rSCAN gives SnSiSb2 (P4/mmm) a density of states within about 0.2 eV of the Fermi level of 0.537 states/eV per atom.

HSE06 gives Ge3 Si2 Sn1 (I-4m2) (sheared by +3.6% between the [100] and [001] axes) a calculated smallest direct gap of 0.695 eV.

PBEsol predicts that GeSi3O8 (Immm) (-1.5% uniaxial strain along [010]) has a lattice constant a of 5.486 Å, a lattice constant b of 5.892 Å, a lattice constant c of 6.022 Å, a density of 4.860 g/cm³, a mean distance to the nearest neighbour of 1.777 Å and a shortest distance from Si to its first shell of neighbours of 1.755 Å.

PBEsol predicts that Al2 Ga1 In1 N8 Sc4 (P2/m) (uniaxial [010] strain of +2%, laterally clamped) has a hole mass (harmonic mean over directions) of 0.283 m_e, an energy relative to the unstrained cell of 5.464 meV/atom and a uniaxial stress, positive in tension of 8.181 GPa.